Calculated properties

vanadium niobium carbide V2NbC2 (space group #15); DFT (PBEsol); lowest optical-branch frequency at the BZ center (negative for an imaginary mode) 195.3 1/cm; electron-phonon coupling constant λ 0.339; 300 K electron mean free path 5.637 nm
intermetallic La2YTi (space group #47); DFT (PBEsol); lowest optical-branch frequency at the BZ center (negative for an imaginary mode) 60.82 1/cm
AcCuTeO6 (space group P312), +2.4% shear strain between [11-20] and [0001]; DFT (PBEsol); lowest optical-branch frequency at the BZ center (negative for an imaginary mode) 91.51 1/cm
barium magnesium oxide Ba3MgO4 (space group #47); DFT (PBEsol); lowest optical-branch frequency at the BZ center (negative for an imaginary mode) -271.6 1/cm
Ga5B2As4Sb3 (space group #160); SevenNet-l3i5 (machine-learned potential); lowest optical-branch frequency at the BZ center (negative for an imaginary mode) 23.78 1/cm
CaLa3Al8 (space group P3m1); PET-MAD-S 1.6 (machine-learned potential); lowest optical-branch frequency at the BZ center (negative for an imaginary mode) 79.92 1/cm
intermetallic AlSn3Cu2 (space group #42), -3.6% uniaxial strain along [010]; DFT (r2SCAN); lowest optical-branch frequency at the BZ center (negative for an imaginary mode) 69.30 1/cm
lead cadmium zinc selenide PbCd2ZnSe4 (space group #6), +2.4% biaxial strain in the (001) plane, other dimensions held; hybrid DFT (HSE06); lowest optical-branch frequency at the BZ center (negative for an imaginary mode) 26.44 1/cm
platinum nickel selenide PtNiSe4 (space group #10), on the lattice of PtNiS4; r2SCAN+D3(BJ); lowest optical-branch frequency at the BZ center (negative for an imaginary mode) 110.0 1/cm
hafnium chromium nitride HfCr2N (space group #129), on the lattice of HfV2N; DFT (r2SCAN); lowest optical-branch frequency at the BZ center (negative for an imaginary mode) -72.20 1/cm
Na6K3As2P (space group #71), +1.5% biaxial strain in the (010) plane; DFT (r2SCAN); lowest optical-branch frequency at the BZ center (negative for an imaginary mode) 47.03 1/cm
lanthanum silver oxide LaAgO3 (space group #167); DFT (r2SCAN); lowest optical-branch frequency at the BZ center (negative for an imaginary mode) -36.89 1/cm